First-principles data

trigonal Co3Ag2Cu in P3m1, no. 156 was studied in WC, where its calculated band gap Eg equals 0.0 eV.
Within r2SCAN meta-GGA, antiperovskite Co4N is found to have an atomic volume of 10 Å³ per atom.
monoclinic CoNi3Al4 in Pm, no. 6 was studied in DFT (PBE), where its atomic volume equals 12 Å³ per atom.
Within PBE+D3(BJ), trigonal InGa7Se7S in P3m1, no. 156 is found to have a hole eff. mass (directional harmonic avg.) of 0.227 m₀.